Simulation summary

Task: estimate the DFT-r2SCAN result for NbCo2Ag in Pm-3m.
Answer: average volume per atom 13.8 Å^3/atom

Task: estimate the HSEsol result for tetragonal IrPtNi4Al6 in I4mm.
Answer: average volume per atom 12.3 Å^3/atom